Computed values

bare monoclinic HfO2(001), N atom (bonded to 2 C and Hf; one of 2 alike) of intact adsorbed Hf(NMe2)4, coverage 0.95 per nm² by r2SCAN ΔSCF on r2SCAN+rVV10 geometries (remark: its lab check passed, but had no case like this; the surface is metastable, as it has a lower form; partly dissociated, with a bond stretched by over 18%; includes a rearrangement of the slab) => N 1s BE (vs. E_vac of the adsorbate-free surface, one-point calibration to experiment) 402.75 eV